Calculations on Au3NbSe3Te [R3m] with vdW-DF yield a formation energy from the elements of -0.21 eV/atom. With SCAN, we obtain for Hf3TaC2N2 [R-3m] an average DOS within approximately ±0.2 eV of the Fermi level of 0.268 states/eV per atom. With HSE06, we obtain for MnNi5 [Imm2] (remark: not the ground state) a net spin moment of 0.57 μ_B/atom. With PBEsol, we obtain for tetragonal FeIr₂Al₄ [#139] (constrained to the FeCo₂Al₄ lattice) a c33 of 502.1 GPa, a c44 of 168.7 GPa, a max. atomic spin moment m_s of 0.000 μB, a Voigt-Reuss-Hill Poisson ratio ν_VRH of 0.286, a speed of sound (longitudinal, polycrystalline) of 7.000 km/s and an aggregate shear-wave velocity V_S of 3.833 km/s. Calculations on tetragonal LiLaRu₂O₆ [#123] with SevenNet-l3i5 (machine-learned potential) yield an average volume per atom of 12.3 Å3/atom. With r2SCAN, we obtain for Cs2YScSe4 [P-3m1] (+1.2% biaxial strain in the (11-20) plane) a calculated lowest direct bandgap of 2.379 eV. With r2SCAN, we obtain for cubic MgSn [#221] a formation energy from the elements of -0.03 eV/atom. With HSE06, we obtain for monoclinic SiSbTe₃ [#8] an average DOS within approximately ±0.4 eV of the Fermi level of 0.357 states/eV per atom.